Simulation summary

When the reaction [C11H19O2]* + Ru(tmm)(CO)3 → [C11H19O2]Ru(tmm)(CO)2* + CO (Ru(tmm)(CO)3 = tricarbonyl(trimethylenemethane)ruthenium) at a full inhibitor layer of 2,2,6,6-tetramethyl-3,5-heptanedione (enol) (bound by Hthd + NH2* → C11H19O2* + NH3; 1.7 per nm²) on a-Si$_3$N$_4$ with 4.3 NH$_2$/nm² and 4.3 NH/nm² (supercell area of 1.16 nm²) is calculated with r²SCAN+rVV10 (remark: an unconfirmed saddle; one patch of a glass that a learned potential made; the slab has a lower form), the Bader charge on the reacting O atom in the transition state is -1.20 e, the Bader charge on the reacting Ru atom in the transition state is 0.88 e and the Bader charge on the reacting C atom in the transition state is 1.17 e.